scalar-relativistic ωB97M-V predicts that the nickel–germanium neutral-atom pair in isolation (lowest state found, head-on (180° c.m. scattering), c.m. energies) (remark: not checked against measurements) has a minimum approach distance at an energy of 1 eV of 1.668 Å, a minimum approach distance at an energy of 3 eV of 1.584 Å, a minimum approach distance at an energy of 10 eV of 1.424 Å, a minimum approach distance at an energy of 30 eV of 1.227 Å, a minimum approach distance at an energy of 100 eV of 0.993 Å and a minimum approach distance at an energy of 300 eV of 0.779 Å.
rev-vdW-DF2 predicts that H migration toward the Al/Ir-terminated (110) face of IrAl from just beneath it (weakest-bound of 5 H adatoms per supercell (9.8 atoms/nm²), from its preferred site 2.15 to 4.3 Å below the surface to its preferred subsurface site in the top 2.15 Å, others still adsorbed) (remark: not checked against measurements) has an overall energy barrier without zero-point correction of 0.26 eV, a zero-point vibrational energy (ZPVE) correction to the barrier height of -0.03 eV and a kinetic prefactor (300 °C) of 9.5e+12 s⁻¹.